When (111) cleavage with He occupying interstitial sites on the fracture plane in elemental silicon (Si) [Fd-3m] (helium sheet concentration 1.95/nm², equivalent to 1 in every 4 primitive planar cells, neutral supercell, split at an interlayer distance of 2.36 Å) is calculated with r²SCAN (remark: not checked against measurements; may depend on the slab's thickness; less certain, as the guest may lift the face's reconstruction), the relaxed ΔW_sep per He atom (bulk-to-surface E_seg, negative if embrittling) is -1.18 eV, the relative change in relaxed work of separation with respect to the pure crystal is -12.2 % and the relaxed cleavage energy (sum over both faces) is 2.66 J m⁻².